{"formula": "non-crystalline HfO₂ carrying 6.7 OH per nm² of surface", "case": "reacted tBuCOOH (split into C5H9O2 (on Hf) and H (on O)), adsorbed at a surface density of 0.84 × 10¹⁴ per cm²", "xc": "r2SCAN on r2SCAN+rVV10 geometries", "remark": "one small patch, and a learned potential made the glass; other products may be lower", "vacuum-level shift upon adsorption (vs. the adsorbate-free surface) [eV]": -0.49}
{"formula": "amorphous In-Ga-Zn-O (In:Ga:Zn = 1:3:2)", "case": "O atom (bonded to 3 Ga and 1 Zn; to 3 Ga without the defect; 3.72 Å from the defect) at interstitial H (charge -1; as a hydroxyl; nearest metals Zn at 2.2 Å, Ga at 2.5 Å, Ga at 2.7 Å, In at 2.8 Å and Ga at 3.0 Å)", "xc": "DFT (r2SCAN)", "remark": "not checked against measurements; a learned potential made the glass; it may ionize in a larger cell; metals trap two of the electrons, and in HSE06 such forms are almost never as stable as charge +1; includes a lasting rearrangement of the glass; without the cell's charged background, about 0.2 eV higher per unit of positive charge; with the core hole its sign may differ", "initial-state oxygen 1s core-electron binding energy minus its mean value in the film without defects [eV]": 0.71, "O 1s binding energy shift in the initial-state approximation, relative to the same atom without the defect [eV]": 0.17}